Calculated properties

According to DFT (PBEsol), AlGa2P3 (P3m1, no. 156) has a volume per atom of 20 Å^3/atom. At the DFT (PBE) level, Nd2ZnO4 (I4/mmm, no. 139) shows a volume per atom of 13 Å^3/atom. At the PET-OMAD-S (machine-learned potential) level, ordered Mg0.75Cd0.25F2 (Cmmm, no. 65) ([100] axis strained uniaxially by +4.5%) shows a volume per atom of 12 Å^3/atom. At the DFT (PBEsol) level, Ni2RuCuAl2 (P-4m2, no. 115) shows a volume per atom of 15 Å^3/atom. According to DFT (PBE), Ga2BAs3 (Imm2) (-1% biaxial strain in the (010) plane) has a volume per atom of 20 Å^3/atom. According to rSCAN, SnGeSi2O8 (Immm, no. 71) has a volume per atom of 9 Å^3/atom. At the DFT (PBEsol) level, Pb2ZrRuO6 (P4mm, no. 99) (at 8 gigapascals) shows a volume per atom of 13 Å^3/atom. At the PET-OMat-S (machine-learned potential) level, Ti3Mo3SiGe2 (P-62m, no. 189) shows a volume per atom of 16 Å^3/atom.